unimolecular decomposition of C2F3Br(g) to CFBrCF(g) and F(g), parent molecule: bromotrifluoroethylene by CCSD(T)//ωB97X-D3(BJ) (remark: not checked against measurements) → bond cleavage energy at 0 K 5.38 eV
In substituting for one Ni atom at a depth of 3.8 Å in Si-terminated NiSi2(111) by rev-vdW-DF2 (remark: this method missed its lab check on pure metals; metastable, as a structure with a displaced host atom lies over 1 eV lower) → incorporation energy of In in place of Ni (In supplied by gaseous InH3 minus 3/2 H2, removed atom added to the ferromagnetic Ni crystal) 2.70 eV